Computed values

1. Sb2Sc2Se3STe2 (space group Cm, no. 8): PBE0 (remark: doubtful: it includes the strain energy of another functional's geometry) SbScSe2Te–SbScS2Te mixing energy (Cm endmembers as reference) -11.11 meV per atom
2. SbScSeSTe (space group Cm): PBE0 (remark: doubtful: it includes the strain energy of another functional's geometry) SbScSe2Te–SbScS2Te mixing energy (Cm endmembers as reference) 11.51 meV per atom